## Zr₂TaNbSe₄Te₄ (C2/m, No. 12)
BEEF-vdW results
remark: doubtful: it includes the strain energy of another functional's geometry
enthalpy of formation: -0.83 eV/atom

## TaNb₃Se₈ (Imm2, No. 44)
r2SCAN+D3(BJ) results
mean atomic volume: 22.3 Å3/atom

## Sr₂Cu₄AsSb₃ (P4̄m2, No. 115), neutral Sr monovacancy (VSr), 30-atom cell
r2SCAN results
DOS within ~0.4 eV of EF: 0.337 states/eV per atom

## Ag2CuSnSe4 (I-4), (100) surface, 11.7 Å film
HSE06 results
remark: doubtful: it includes the strain energy of another functional's geometry
surface formation energy: 0.39 J/m²